First-principles data

| Crystal | Space group | System | Functional | Remark | Result |
|---|---|---|---|---|---|
| AuBiCs₂ | Cmcm, #63 | - | r2SCAN | - | reciprocal of the direction-averaged inverse hole effective mass 1.355 m0; G_Hill 4.14 GPa; Young's modulus (Voigt–Reuss–Hill average) 11.20 GPa; Poisson's ratio (Voigt–Reuss–Hill average) 0.352; longitudinal wave velocity of the polycrystalline aggregate 1.707 km s⁻¹ |
| SrBiFeTiO6 | R3 | - | TASK | not the ground state | magnetization M 0.50 μB/atom |
| Pb₃S₃Se₂Zn₂ | R-3m, #166 | - | HSE06 | - | calculated Eg 0.58 eV |
| Hf2MoIn | P4/mmm | - | PBEsol | - | elastic Debye temperature θD 273.6 K |
| C₄H₆O₂ | Fdd2, #43 | at 8 GPa | r2SCAN+D3(BJ) | - | electron band mass 1.33 m0 |
| B₃Nb₂V₂ | C2/m, #12 | - | MACE-MPA-0 (machine-learned potential) | - | G_Hill 104.4 GPa; Young's modulus (Voigt–Reuss–Hill average) 266.4 GPa; Poisson's ratio (Voigt–Reuss–Hill average) 0.276; longitudinal wave velocity of the polycrystalline aggregate 7.365 km s⁻¹; shear sound speed (polycrystalline) 4.098 km s⁻¹; elastic Debye temperature θD 589.9 K |
| B₄N₂PSb | Cm, #8 | -1% biaxial strain in the (100) plane | GFN1-xTB (tight binding) | - | mean density of states in a window of roughly ±0.2 eV centred on EF 0.091 states/eV per atom; strain-induced change in total energy 2.700 meV per atom; average in-plane stress (σxx + σyy)/2 (tensile > 0) -3.982 GPa |
| Bi₃Ga₂In₃P₂ | R3m, #160 | - | PBEsol | - | formation enthalpy 0.04 eV atom⁻¹ |
| S₇Se₃Ti₂Zr₃ | P3m1, #156 | - | rev-vdW-DF2 | - | mean density of states in a window of roughly ±0.4 eV centred on EF 0.269 states/eV per atom |
| ZrAl3-type InPd₃ | I4/mmm, #139 | +1% biaxial strain in the (001) plane | HSE06 | doubtful: the average over energy may be far from the value at the Fermi level itself, and can even change the other way | mean density of states in a window of roughly ±0.2 eV centred on EF 0.130 states/eV per atom |
| Hf₅O₂Zr | C2, #5 | - | BEEF-vdW | - | mean density of states in a window of roughly ±0.2 eV centred on EF 0.330 states/eV per atom |
| CoIr₃Ni₂Y₆Zn₃ | Imm2, #44 | -2.25% uniaxial strain along [001] | r2SCAN | - | volume per atom 19.0 Å3/atom |
| Ruddlesden-Popper O₄SnSr₂ | I4/mmm, #139 | - | PET-MAD-S 1.6 (machine-learned potential) | - | volume per atom 14.9 Å3/atom |
| CuIn₃La₃Pt₂ | P-62m, #189 | - | HSE06 | - | formation enthalpy -0.94 eV atom⁻¹ |
| BaGe₃Te₄ | Pm, #6 | - | B3LYP | - | calculated Eg 1.40 eV |
| Ge2SnSiO8 | Pmmm | - | r2SCAN | - | electron band mass 0.28 m0 |
| BaGeRhSr | R3m, #160 | -3% biaxial strain in the (0001) plane | optB88-vdW | doubtful | average vF 2.572 10⁵ m/s |
| AsGdMgO | P4/nmm, #129 | - | v2-sregTM | - | reciprocal of the direction-averaged inverse hole effective mass 0.498 m0; largest on-site spin moment 6.787 μB |
| NbS₈Sn₂Ti | P3m1, #156 | - | rVV10 | - | formation enthalpy -0.86 eV atom⁻¹ |
| Cu₁₂Ga₃Ge | Fmm2, #42 | +1% biaxial strain in the (100) plane, other dimensions held | PBEsol | - | mean density of states in a window of roughly ±0.4 eV centred on EF 0.303 states/eV per atom; strain-induced change in total energy 2.269 meV per atom; average in-plane stress (σxx + σyy)/2 (tensile > 0) 3.231 GPa |
| Al₇Co₂Mn₂ | C2/m, #12 | - | MACE-MPA-0 (machine-learned potential) | - | volume per atom 13.4 Å3/atom |
| In5GaN3As3 | P3m1 | - | LDA | - | mean density of states in a window of roughly ±0.4 eV centred on EF 0.311 states/eV per atom |
| Al₆CuIr₂Pt₃ | Cmmm, #65 | on the lattice of Pt3Ni2CuAl6 | LDA | - | mean density of states in a window of roughly ±0.4 eV centred on EF 0.307 states/eV per atom |
| MoIrCo3Ni3 | P-4m2 | - | r2SCAN | doubtful | G_Hill 90.00 GPa; Young's modulus (Voigt–Reuss–Hill average) 238.1 GPa; elastic stiffness coefficient c11 291.2 GPa; elastic stiffness coefficient c12 166.7 GPa; elastic stiffness coefficient c13 200.8 GPa; elastic stiffness coefficient c33 306.2 GPa |